Calculated properties

trigonal Li2ZrF6
functional: DFT-LDA
remark: doubtful
hole effective mass mh* harmonically averaged over directions: 2.041 m0

CuAlCl4 (P-42c, tetragonal), under +4.5% shear between [001] and [110]
functional: DFT (PBEsol)
hole effective mass mh* harmonically averaged over directions: 2.528 m0
strain-induced change in total energy: 1.844 meV per atom
shear stress τ: 0.546 GPa

PdP2 (C2/c)
functional: r2SCAN meta-GGA
hole effective mass mh* harmonically averaged over directions: 0.891 m0

Li2AuAl3O6 (C2/m)
functional: PW91
hole effective mass mh* harmonically averaged over directions: 0.405 m0

Sr2PbZrO6 (Fm-3m, cubic)
functional: DFT (PBE)
hole effective mass mh* harmonically averaged over directions: 1.312 m0

GeSb2SeTe3, isolated sheet, uniaxially strained by +1% along a shortest lattice vector
functional: DFT (PBE)
remark: doubtful
hole effective mass mh* harmonically averaged over directions: 0.653 m0

Cd2ZnF6 (Immm, orthorhombic), under an applied pressure of 3 GPa
functional: rev-vdW-DF2
remark: doubtful
hole effective mass mh* harmonically averaged over directions: 3.304 m0

Cd3Zn3S5Te (P3m1, trigonal)
functional: DFT (PBE)
remark: doubtful: the gap is so narrow that the bands may be inverted
hole effective mass mh* harmonically averaged over directions: 0.236 m0

corundum (Al2O3), under biaxial strain of -1.2% in the (0001) plane
functional: GLLB-SC
remark: doubtful
hole effective mass mh* harmonically averaged over directions: 1.584 m0

Ta2Mo2O11 (R-3m, rhombohedral)
functional: DFT-LDA
remark: doubtful
hole effective mass mh* harmonically averaged over directions: 2.164 m0

Cs2SnBr4Cl2 (I4/mmm, tetragonal)
functional: AM05
remark: doubtful
hole effective mass mh* harmonically averaged over directions: 1.292 m0

Sn3Si5 (P-43m)
functional: DFT-LDA
hole effective mass mh* harmonically averaged over directions: 0.178 m0
G_Hill: 47.15 GPa
VRH-averaged elastic modulus E: 116.3 GPa
C11: 119.2 GPa
C12: 49.33 GPa

GaAl4P5 (Cm), +2% biaxial strain in the (001) plane
functional: DFT (PBEsol)
hole effective mass mh* harmonically averaged over directions: 0.311 m0
strain-induced change in total energy: 7.362 meV per atom
mean biaxial stress (tension positive): 2.890 GPa

Y2ScGaN4 (R-3m, rhombohedral)
functional: DFT (PBEsol)
hole effective mass mh* harmonically averaged over directions: 0.563 m0

Ga5AlP6 (Pm, monoclinic)
functional: DFT-LDA
hole effective mass mh* harmonically averaged over directions: 0.211 m0

GeSiO4 (P2_1, monoclinic), under +1.5% shear between [001] and [010]
functional: DFT (PBE)
remark: doubtful
hole effective mass mh* harmonically averaged over directions: 2.857 m0

Ga3AlN4 (Amm2, orthorhombic)
functional: DFT (PBE)
hole effective mass mh* harmonically averaged over directions: 0.445 m0

Sc2In3BN6 (Cm, monoclinic)
functional: DFT (PBE)
hole effective mass mh* harmonically averaged over directions: 1.068 m0

InGa3O6 (Cm, monoclinic), under biaxial strain of +4.5% in the (001) plane
functional: DFT (PBE)
remark: doubtful
hole effective mass mh* harmonically averaged over directions: 1.589 m0

Ba3Sc2S6 (I4/mmm)
functional: DFT (PBEsol)
hole effective mass mh* harmonically averaged over directions: 0.596 m0

CdZnS2 (Ima2), -4.5% biaxial strain in the (100) plane, other dimensions held
functional: DFT (PBE)
hole effective mass mh* harmonically averaged over directions: 0.397 m0
strain-induced change in total energy: 46.62 meV per atom
mean biaxial stress (tension positive): -7.515 GPa

HfZrSnS6 (P3m1), -2% biaxial strain in the (0001) plane
functional: PBE+D3(BJ)
hole effective mass mh* harmonically averaged over directions: 0.373 m0
strain-induced change in total energy: 9.763 meV per atom
mean biaxial stress (tension positive): -3.556 GPa

orthorhombic MgSiN2, under biaxial strain of -0.5% in the (010) plane
functional: DFT (PBE)
hole effective mass mh* harmonically averaged over directions: 1.422 m0
strain-induced change in total energy: 0.509 meV per atom
mean biaxial stress (tension positive): -1.395 GPa

fluorite CdF2 (Fm-3m), at 12 GPa
functional: r2SCAN meta-GGA
hole effective mass mh* harmonically averaged over directions: 2.814 m0

In5P4As (I-4m2, tetragonal), under biaxial strain of -1.5% in the (001) plane
functional: DFT (PBE)
remark: doubtful: the gap is so narrow that the bands may be inverted
hole effective mass mh* harmonically averaged over directions: 0.057 m0

K2TaNbO6 (Amm2, orthorhombic)
functional: DFT (PBE)
remark: doubtful
hole effective mass mh* harmonically averaged over directions: 1.541 m0

MgSnO2 (P4mm)
functional: DFT-LDA
remark: doubtful
hole effective mass mh* harmonically averaged over directions: 1.612 m0

GaP (R-3m, rhombohedral), under biaxial strain of -2.4% in the (10-10) plane
functional: DFT-LDA
hole effective mass mh* harmonically averaged over directions: 0.223 m0
strain-induced change in total energy: 13.96 meV per atom
mean biaxial stress (tension positive): -4.763 GPa
expt.: unstrained GaP (F-43m): hole mass = 0.67 m_e (300 K)

W4SSe7 (P3m1, trigonal), -3% strain applied along the [11-20] axis
functional: GFN1-xTB (tight binding)
hole effective mass mh* harmonically averaged over directions: 0.992 m0
strain-induced change in total energy: 10.39 meV per atom
uniaxial stress (+ tensile, − compressive): -6.250 GPa

SrMn2O4 (Fddd, orthorhombic), using the CaMn2O4 cell parameters
functional: DFT (PBE)
hole effective mass mh* harmonically averaged over directions: 1.823 m0
largest local magnetic moment (spin contribution): 3.444 μB

In3GaO6 (R3, rhombohedral)
functional: DFT-LDA
remark: doubtful
hole effective mass mh* harmonically averaged over directions: 1.671 m0

LiAgTaNbO6 (R3, rhombohedral), +2% strain applied along the [1-100] axis
functional: r2SCAN meta-GGA
remark: doubtful
hole effective mass mh* harmonically averaged over directions: 1.823 m0